First-principles data

When an O atom (neighbours Ga at 1.81 Å (which has 4 O), Ga at 1.92 Å (5 O), Ga at 1.97 Å (5 O)) in amorphous In-Ga-Zn oxide (In:Ga:Zn = 1:4:1) (defect-free, quenched sample 8, 1 eV broadening, energy scale calibrated to ZnO's measured peak) is calculated with r2SCAN with a full core hole (remark: such values missed their lab check; a learned potential made the glass), the E_onset (O K-edge, σ = 0.25 Mb) is 532.19 eV, the absorption-weighted mean photon energy ⟨E⟩ at the O K edge from 528 to 548 eV is 538.88 eV, the E_peak (O K-edge XAS, peak 1 of 2) is 534.6 eV and the photon energy of O K-edge absorption peak 2 of 2 is 539.3 eV.
When an O atom (neighbours Zn at 1.92 Å (which has 4 O), In at 2.08 Å (6 O), In at 2.09 Å (5 O)) in a-InGaZnO4 model prepared by cooling at 270 K/ps (defect-free, quenched sample 5, rearranged to a lower form, 1 eV broadening, energy scale calibrated to ZnO's measured peak) is calculated with r2SCAN with half a core hole (remark: such values missed their lab check; a learned potential made the glass), the E_onset (O K-edge, σ = 0.25 Mb) is 531.31 eV, the absorption-weighted mean photon energy ⟨E⟩ at the O K edge from 528 to 548 eV is 538.19 eV, the E_peak (O K-edge XAS, peak 1 of 2) is 534.3 eV and the photon energy of O K-edge absorption peak 2 of 2 is 536.2 eV.
We ran r2SCAN with a full core hole on an O atom (neighbours Ga at 1.97 Å (which has 5 O), Ga at 2.02 Å (5 O), In at 2.29 Å (6 O), In at 2.31 Å (6 O)) in amorphous In-Ga-Zn oxide (In:Ga:Zn = 2:3:1) (defect-free, quenched sample 2, rearranged to a lower form, 1 eV broadening, energy scale calibrated to ZnO's measured peak) (remark: such values missed their lab check; a learned potential made the glass) and found that its E_onset (O K-edge, σ = 0.25 Mb) is 532.33 eV, its absorption-weighted mean photon energy ⟨E⟩ at the O K edge from 528 to 548 eV is 538.35 eV, its E_peak (O K-edge XAS, peak 1 of 3) is 533.8 eV, its photon energy of O K-edge absorption peak 2 of 3 is 538.3 eV and its oxygen K-edge NEXAFS peak position (3rd peak out of 3) is 542.4 eV.
When an O atom (neighbours Ga at 1.83 Å (which has 4 O), Ga at 1.88 Å (5 O), Zn at 2.04 Å (5 O), Ga at 2.13 Å (5 O)) in non-crystalline Ga-Zn oxide of metal composition Ga:Zn = 5:1 (defect-free, quenched sample 6, 1 eV broadening, energy scale calibrated to ZnO's measured peak) is calculated with LAK with a full core hole on r2SCAN geometries (remark: such values missed their lab check; a learned potential made the glass), the E_onset (O K-edge, σ = 0.25 Mb) is 533.15 eV, the absorption-weighted mean photon energy ⟨E⟩ at the O K edge from 528 to 548 eV is 539.15 eV, the E_peak (O K-edge XAS, peak 1 of 2) is 535.0 eV and the photon energy of O K-edge absorption peak 2 of 2 is 540.0 eV.
When an O atom (of a hydroxyl; neighbours Ga at 1.85 Å (which has 4 O), In at 2.20 Å (6 O); H at 1.003 Å; 1.0 Å from the defect) at interstitial H (charge +1; as a hydroxyl; nearest metals Ga at 2.4 Å, Ga at 2.5 Å, In at 2.6 Å, Ga at 2.9 Å and In at 3.3 Å) in amorphous In-Ga oxide (In:Ga = 1:2) (1 eV broadening, energy scale calibrated to ZnO's measured peak) is calculated with LAK with a full core hole on r2SCAN geometries (remark: such values missed their lab check; a learned potential made the glass; includes a lasting rearrangement of the glass), the E_onset (O K-edge, σ = 0.25 Mb) is 533.36 eV, the absorption-weighted mean photon energy ⟨E⟩ at the O K edge from 528 to 548 eV is 539.59 eV, the E_peak (O K-edge XAS, peak 1 of 3) is 534.9 eV, the photon energy of O K-edge absorption peak 2 of 3 is 539.0 eV and the oxygen K-edge NEXAFS peak position (3rd peak out of 3) is 542.9 eV.
We ran LAK with a full core hole on r2SCAN geometries on an O atom (neighbours Ga at 1.83 Å (which has 4 O), Zn at 2.05 Å (4 O), In at 2.10 Å (6 O), Ga at 2.25 Å (5 O)) in amorphous In-Ga-Zn oxide (In:Ga:Zn = 2:1:1) (defect-free, quenched sample 6, 1 eV broadening, energy scale calibrated to ZnO's measured peak) (remark: such values missed their lab check; a learned potential made the glass) and found that its E_onset (O K-edge, σ = 0.25 Mb) is 532.23 eV, its absorption-weighted mean photon energy ⟨E⟩ at the O K edge from 528 to 548 eV is 538.50 eV, its E_peak (O K-edge XAS, peak 1 of 2) is 534.9 eV and its photon energy of O K-edge absorption peak 2 of 2 is 538.6 eV.
We ran r2SCAN with half a core hole on an O atom (neighbours Ga at 1.88 Å (which has 4 O), Ga at 2.02 Å (5 O), In at 2.28 Å (6 O), In at 2.49 Å (6 O)) in amorphous InGaZnO_x (In/Ga/Zn molar ratio 3/2/1) (defect-free, quenched sample 3, 1 eV broadening, energy scale calibrated to ZnO's measured peak) (remark: such values missed their lab check; a learned potential made the glass) and found that its E_onset (O K-edge, σ = 0.25 Mb) is 532.11 eV, its absorption-weighted mean photon energy ⟨E⟩ at the O K edge from 528 to 548 eV is 538.34 eV, its E_peak (O K-edge XAS, peak 1 of 4) is 534.2 eV, its photon energy of O K-edge absorption peak 2 of 4 is 535.9 eV, its oxygen K-edge NEXAFS peak position (3rd peak out of 4) is 538.2 eV and its O K-edge XAS peak position (4th of 4 peaks) is 540.3 eV.
We ran LAK with a full core hole on r2SCAN geometries on an O atom (of a hydroxyl; neighbours Zn at 2.02 Å (which has 4 O), In at 2.18 Å (6 O), In at 2.37 Å (6 O); H at 0.992 Å; 0.99 Å from the defect) at interstitial H (charge +1; as a hydroxyl; nearest metals Zn at 2.4 Å, In at 2.6 Å, In at 2.7 Å, In at 3.0 Å and In at 3.1 Å) in amorphous In-Zn oxide (In:Zn = 5:1) (1 eV broadening, energy scale calibrated to ZnO's measured peak) (remark: such values missed their lab check; a learned potential made the glass) and found that its E_onset (O K-edge, σ = 0.25 Mb) is 533.35 eV, its absorption-weighted mean photon energy ⟨E⟩ at the O K edge from 528 to 548 eV is 539.33 eV, its E_peak (O K-edge XAS, peak 1 of 2) is 536.1 eV and its photon energy of O K-edge absorption peak 2 of 2 is 537.9 eV.